Simulation summary

Q: What does GGA-PBEsol give for Ba<sub>2</sub>SrHf<sub>3</sub>O<sub>9</sub> (No. 123)?
A: The average volume per atom is 14.1 A^3/atom.

Task: estimate the DFT-LDA result for CoNiCl<sub>6</sub> (No. 162) (+3% [0001] uniaxial strain).
Answer: magnetic moment per atom 0.13 Bohr magnetons per atom

Task: estimate the RPA@r2SCAN result for LiAgMoO<sub>4</sub> (No. 82) (remark: doubtful: it includes the strain energy of another functional's geometry).
Answer: enthalpy of formation -1.66 eV atom⁻¹

Task: estimate the r2SCAN meta-GGA result for Ba<sub>4</sub>YSbO<sub>8</sub> (No. 65).
Answer: calculated band-gap energy 3.64 eV